harmonic transition-state theory on RPBE//rev-vdW-DF2 predicts that scission of surface-bound CHCHCHC into surface-bound CHCHC and CH on Ru(101̄1) has a log10 kf(200 °C) in s⁻¹ of 5.2, a log10 kf(300 °C) in s⁻¹ of 6.5, a log10 kf(400 °C) in s⁻¹ of 7.5 and a log10 kb (s⁻¹ per site, unit coverages) at 300 °C of 1.5.
ωB97M-V//ωB97X-D3(BJ) gives the fragmentation of gas-phase Co(SiH₃)(CO)₃⁺ to SiH₃⁺ and neutral Co(CO)₃ (remark: not checked against measurements; the double hybrid and the other functionals disagree) a fragmentation energy at 0 K of 2.83 eV.
r2SCAN predicts that cation-codoped polar orthorhombic HfO₂ containing Gd (3.12% of cation sites) and Ta (3.12% of cation sites) (σ = 0, Hf₃₀GdTaO₆₄ SQS (one configuration), monodomain, direction 1 = longest axis, direction 3 = +P defined from the fluorite structure) (remark: not checked against measurements) has an e33 of -1.33 C/m2, an e31 of -1.96 C/m2, an e32 of -1.49 C/m2, an e15 of -0.30 C/m2 and an e24 of 0.65 C/m2.
HSE06 predicts that a Pt atom occupying a Ge lattice site (Pt_Ge) in ordered Ge₀.₂₅Si₀.₇₅ in P4̄m2 (chemically ordered alloy) (remark: spin-orbit coupling matters here, and is left out; less sure for a partly filled d or f shell; this method missed its lab check) has a trap level Et − Ev (+/0) of 0.14 eV and a trap depth Ec − Et (+/0) of 0.79 eV.
harmonic transition-state theory on r²SCAN+rVV10//rev-vdW-DF2 predicts that the WOF₄ + Zn → WOF₃ + ZnF reaction with all species adsorbed on W(110) (remark: the same calculation in rev-vdW-DF2 missed its lab check on barriers; only an estimate, as no saddle converged) has a log10 kb (s⁻¹ per site, unit coverages) at 300 °C of 8.2.
RPBE ΔSCF on r²SCAN+rVV10 geometries predicts that a C atom (in C4CoO4; bonded to O and Co; C-O 1.14 Å, C-Co 1.78 Å; one of 4 alike) of reacted Co2(CO)8 (split into 2 × C4CoO4 (on Co and Si)) on bare CoSi2(111), ending in a Si-Co-Si trilayer (coverage 0.91 per nm²) (remark: its lab check passed, but had no case like this; other products may be lower) has a C 1s binding energy (referenced to the Fermi level, calibrated to one measured line) of 286.41 eV.
HSE06 gives the polar Pca2₁ phase of ZrO₂ with 3.12 cat.% La and F on 1.56% of anion sites (fully relaxed, single Zr₃₁LaO₆₃F SQS) (remark: not checked against measurements) an a-axis length of 5.287 Å, a unit-cell parameter b of 5.078 Å and a lattice parameter c of 5.107 Å.
ωB97M-V//ωB97X-D3(BJ) gives the fragmentation of gas-phase C₂HCl₃⁺ to CHCl⁺ and neutral CCl₂ (parent molecule: trichloroethylene) (remark: not checked against measurements) a fragmentation energy at 0 K of 5.63 eV.
PBEsol ΔSCF on HSE06 geometries predicts that an O atom (bonded to 1 H at 0.98 Å and 1 Si at 1.66 Å with an angle of 114°; bonded to the added H; 0.5 Å into the amorphous InGaZnO4 from the interface) at an O vacancy with added H (charge +3; 0.4 Å into the amorphous InGaZnO4 from the interface) in a stack of model 2 of an amorphous SiO₂ film on amorphous InGaZnO₄ (remark: atoms' shifts narrowly missed their lab check; one small model of the interface; includes a wider rearrangement of the stack; atoms move off their sites; the passivant doesn't stay bonded at the defect) has a ΔBE(O 1s) vs. the interior mean of defect-free amorphous InGaZnO₄ of 3.34 eV, an initial-state contribution to the O 1s core-level shift relative to the mean line position inside defect-free amorphous InGaZnO₄ of 1.91 eV and a final-state term in ΔEB(O 1s), taking the interior mean of the defect-free amorphous InGaZnO₄ as zero of 1.43 eV.
PBE0-D3(BJ) predicts that gaseous Ir(MeCp)(chd) (chd: 1,3-cyclohexadiene) has a total dipole moment of 1.13 D, a HOMO energy of -5.67 eV, a calculated HOMO-LUMO gap of 5.47 eV, a vibrational energy at 0 K of 624.0 kJ/mol and an absolute entropy at 298 K and standard pressure of 450 J/(mol K).
ωB97M-V//r²SCAN+rVV10 predicts that the reaction NH2* + BuNH2 → C4H10N* + NH3 (BuNH2 = butylamine) on amorphous Si₃N₄, surface groups: 4.3 NH₂/nm² + 4.3 NH/nm² (simulation cell cross-section 1.16 nm²) (remark: r2SCAN+rVV10 missed its lab check on barriers; a higher saddle may lie on the way; its edge-sharing tetrahedra may be unusually reactive; one patch of a glass that a learned potential made; the slab has a lower form) has a transition-state energy relative to the adsorbed state of 1.93 eV and an ETS relative to the separated reactants of 1.01 eV.
RPBE predicts that a regular Si-N bond near the interface of nitrided SiO2 on 4H-SiC(11-20) (0.8 Å into the 4H-SiC from interface 1, total charge 0, reaction: among the atoms of Si-N + HF, a step that breaks F-H and forms Si-F and N-H) (remark: one path at one site in one model; a more direct path may be much lower; not checked against measurements) has an energy barrier from the initial state to the transition state of 1.63 eV and a reverse barrier of 0.96 eV.